{"compound": "monoclinic LaPdCuSn2", "space_group": "#11", "method": "HSE06 hybrid DFT", "remark": "doubtful: it includes the strain energy of another functional's geometry", "formation energy [eV per atom]": -0.78}
{"compound": "Cu2P", "space_group": "P4/nmm", "method": "PET-MAD-S 1.6 (machine-learned potential)", "formation energy [eV per atom]": -0.02}
{"compound": "monoclinic Ru4NiSi5", "space_group": "#12", "method": "PET-OMat-S (machine-learned potential)", "formation energy [eV per atom]": -0.49}
{"compound": "cubic La4O", "space_group": "#221", "method": "SevenNet-l3i5 (machine-learned potential)", "formation energy [eV per atom]": -1.10}
{"compound": "hexagonal Hf3GeN2", "space_group": "#194", "method": "MACE-MPA-0 (machine-learned potential)", "formation energy [eV per atom]": -1.35}
{"compound": "cubic Cs3CoH6", "space_group": "#225", "method": "HSE06 hybrid DFT", "formation energy [eV per atom]": -0.23}
{"compound": "tetragonal Nb3Al2", "space_group": "#127", "method": "DFT (PBEsol)", "formation energy [eV per atom]": -0.26}
{"compound": "monoclinic Zr6CN4O", "space_group": "#5", "method": "MACE-MPA-0 (machine-learned potential)", "formation energy [eV per atom]": -1.78}
{"compound": "CaAu2Zn2Ga2", "space_group": "R-3m", "method": "DFT (PBEsol)", "formation energy [eV per atom]": -0.39}
{"compound": "hexagonal V4ZnAlC2", "space_group": "#187", "method": "PET-OMat-S (machine-learned potential)", "formation energy [eV per atom]": -0.47}
{"compound": "monoclinic Ba5As2", "space_group": "#15", "method": "PET-OMat-S (machine-learned potential)", "formation energy [eV per atom]": -0.72}
{"compound": "monoclinic TaNbAs2", "space_group": "#7", "method": "optPBE-vdW", "formation energy [eV per atom]": -0.56}